Task: estimate the PET-OMat-S+D3(BJ) (machine-learned potential) result for trigonal ZnSnS3 (P3m1) (space group Cm before optimization).
Answer: formation enthalpy -0.5 eV atom⁻¹